Simulation summary

cubic Cs$_{2}$NaTlF$_{6}$ (#225), gold-on-thallium substitution (Au$_{\mathrm{Tl}}$), 1 in 4 by DFT-LDA => total spin magnetic moment of the cell 1.999 Bohr magnetons, maximum local spin moment 1.035 Bohr magnetons
tetragonal YTi$_{2}$Co$_{2}$ (#139) by SevenNet-0 (machine-learned potential) (remark: doubtful: it relaxed to a cell whose proportions differ from the given one's by over 8%; without LO-TO splitting) => top zone-centre optical mode 235 cm⁻¹
Mo2SeS3 (Pm), sheet, 2 layers by HSE06+D3 => cleaving energy 0.37 J/m²
monoclinic SrCaPdGa (#5), germanium-on-gallium substitution (Ge$_{\mathrm{Ga}}$), 1 in 7 by HSE06 hybrid DFT (remark: doubtful: it includes the strain energy of another functional's geometry) => energy of substitution -0.29 eV